Formula	Case	Functional	Remark	Free-surface segregation energy from a substitutional site in bulk MoSi2 (negative if bound) (antisite atom on the TiN fracture surface) [eV]
Si substituting for Mo at the coincidence interface of tetragonal MoSi2(110) with TiN(001)	one antisite atom per 1.06 nm², matched at 6:12 surface cells, rotated by 1.7°, TiN strained by 2.7% and -3.8%	DFT-r2SCAN	not checked against measurements; an idealized interface, with no sites tried inside the TiN	-3.28